Simulation summary

hcp lead [P6<sub>3</sub>/mmc, no. 194], (10-10) face, slab thickness = 9.0 Å by PBEsol -> N(E) within ~0.2 eV of E<sub>F</sub> 0.607 states/eV per atom
AlMoSi [P3<sub>2</sub>12, no. 153], (0001) face, slab thickness = 6.6 Å by PBEsol -> N(E) within ~0.2 eV of E<sub>F</sub> 0.811 states/eV per atom
NiIrSi<sub>2</sub> [Pmc2<sub>1</sub>, no. 26], (110) face, slab thickness = 8.7 Å by PW91 -> N(E) within ~0.2 eV of E<sub>F</sub> 0.423 states/eV per atom
B1 yttrium antimonide by optB88-vdW -> N(E) within ~0.2 eV of E<sub>F</sub> 0.139 states/eV per atom
hcp gadolinium [P6<sub>3</sub>/mmc, no. 194] by PBE (remark: doubtful) -> N(E) within ~0.2 eV of E<sub>F</sub> 1.833 states/eV per atom, spin polarization near E<sub>F</sub> -36.05 %
ThGe<sub>2</sub> (thorium digermanide) [I4<sub>1</sub>/amd, no. 141], (110) face, slab thickness = 4.3 Å by r2SCAN -> N(E) within ~0.2 eV of E<sub>F</sub> 0.664 states/eV per atom
L12 Ni<sub>3</sub>Pt, (111) face, slab thickness = 4.2 Å by LDA -> N(E) within ~0.2 eV of E<sub>F</sub> 1.837 states/eV per atom, spin polarization near E<sub>F</sub> -77.33 %, maximum spin magnetic moment on a single atom 0.738 μB
NiHI [P6<sub>3</sub>/mmc, no. 194] by vdW-DF -> N(E) within ~0.2 eV of E<sub>F</sub> 0.582 states/eV per atom
Fe3Ni2 [C2/m], (110) surface, 11.2 Å film by PBEsol -> N(E) within ~0.2 eV of E<sub>F</sub> 0.989 states/eV per atom, spin polarization near E<sub>F</sub> -38.19 %, maximum spin magnetic moment on a single atom 2.725 μB
rammelsbergite (nickel diarsenide) [Pnnm, no. 58], (100) face, slab thickness = 4.7 Å by PBE -> N(E) within ~0.2 eV of E<sub>F</sub> 0.710 states/eV per atom
RuMo [P-6m2, no. 187] by PBEsol -> N(E) within ~0.2 eV of E<sub>F</sub> 0.892 states/eV per atom, mean magnitude of the group velocity on the Fermi surface 5.115 10⁵ m/s
In<sub>3</sub>La [Pm-3m, no. 221] by PBE -> N(E) within ~0.2 eV of E<sub>F</sub> 0.569 states/eV per atom, mean magnitude of the group velocity on the Fermi surface 4.583 10⁵ m/s
TaScGe<sub>4</sub> [F222, no. 22], (110) face, slab thickness = 8.8 Å by WC -> N(E) within ~0.2 eV of E<sub>F</sub> 0.552 states/eV per atom
rutile iridium oxide, (100) face, slab thickness = 11.4 Å by PBEsol -> N(E) within ~0.2 eV of E<sub>F</sub> 0.829 states/eV per atom
D03 GaFe<sub>3</sub>, (110) face, slab thickness = 4.0 Å by PBEsol -> N(E) within ~0.2 eV of E<sub>F</sub> 1.067 states/eV per atom, spin polarization near E<sub>F</sub> -53.17 %, maximum spin magnetic moment on a single atom 2.577 μB
ordered Ta<sub>0.5</sub>Nb<sub>0.5</sub>S<sub>2</sub> [P2/m, no. 10], 2D slab, 1L by PBE+D3(BJ) -> N(E) within ~0.2 eV of E<sub>F</sub> 0.490 states/eV per atom